Calculated properties

With PBEsol, we obtain for BaMg2Ge2 (space group I4/mmm) an average DOS within approximately ±0.2 eV of the Fermi level of 0.366 states/eV per atom, an orientationally averaged unscreened plasma frequency of 2.599 eV, an in-plane Drude plasma frequency of 2.495 eV, an unscreened plasma frequency along c of 2.794 eV, a ⟨ρλ⟩ (orientational average) of 36.80 10⁻¹⁶ Ω m² and a resistivity–mean free path product in the basal plane of 42.36 10⁻¹⁶ Ω m². Calculations on tetragonal SrAlAgSn<sub>2</sub> (space group I-4m2, No. 119) with PBEsol+D3(BJ) yield an average DOS within approximately ±0.2 eV of the Fermi level of 0.503 states/eV per atom. With optPBE-vdW, we obtain for rhombohedral InGa<sub>4</sub>PBi<sub>4</sub> (space group R3m, No. 160) an average DOS within approximately ±0.2 eV of the Fermi level of 0.166 states/eV per atom. With r2SCAN+rVV10, we obtain for tetragonal Sc<sub>4</sub>PdHg (space group P4/mmm, No. 123) an average DOS within approximately ±0.2 eV of the Fermi level of 1.335 states/eV per atom. Calculations on cubic Ti<sub>3</sub>Cu (space group Pm-3n, No. 223) (on the lattice of Ti3Pd) with OFR2 yield an average DOS within approximately ±0.2 eV of the Fermi level of 1.238 states/eV per atom. With BEEF-vdW, we obtain for cubic SrMg<sub>4</sub>Sc (space group F-43m, No. 216) (+0.8% uniaxial strain along [110]) an average DOS within approximately ±0.2 eV of the Fermi level of 0.867 states/eV per atom, an energy difference ΔE with respect to the unstrained lattice of 0.294 meV per atom and a uniaxial stress (tension positive) of 0.424 GPa. With PBEsol, we obtain for tetragonal ZrZnAl<sub>2</sub> (space group P4/mmm, No. 123) (on the lattice of ZrAuAl2) an average DOS within approximately ±0.2 eV of the Fermi level of 0.257 states/eV per atom. Calculations on hexagonal VCu<sub>2</sub> (space group P6/mmm, No. 191) with WC yield an average DOS within approximately ±0.2 eV of the Fermi level of 0.401 states/eV per atom and a Fermi velocity averaged over the Fermi surface of 3.677 10⁵ m/s.